Q: What does TM give for the (100) surface of FrCuO2 (space group Cmcm) (13.7 Å film)?
A: The E_vac − E_VBM is 3.45 eV.

Q: What does mTASK give for a (001) slab of AgAs₂ (space group P2₁/c, no. 14) (t_film = 11.6 Å)?
A: The E_vac − E_VBM is 4.67 eV.

Task: estimate the r²SCAN result for a (010) slab of double perovskite Sr₂ScNbO₆ (space group P2₁/c, no. 14) (t_film = 11.4 Å).
Answer: E_vac − E_VBM 6.07 eV

Q: What does HSE06 give for a (110) slab of Sr₂V₂O₇ (space group C2/m, no. 12) (t_film = 5.9 Å)?
A: The E_vac − E_VBM is 7.19 eV.

Q: What does HSE06 give for a (112̄0) slab of InGa₃N₂Sb₂ (space group R3m, no. 160) (t_film = 7.6 Å)?
A: The E_vac − E_VBM is 4.87 eV.

Task: estimate the HISS result for a (112̄0) slab of BiGaO₃ (space group R3̄, no. 148) (t_film = 5.2 Å).
Answer: E_vac − E_VBM 7.76 eV

Task: estimate the optPBE-vdW result for a two-dimensional crystal of ZrW₂O₈.
Answer: E_vac − E_VBM 9.15 eV

Q: What does PBEsol give for the (11-20) surface of LiTl2GaF6 (space group P-3m1) (11.7 Å film)?
A: The E_vac − E_VBM is 7.25 eV.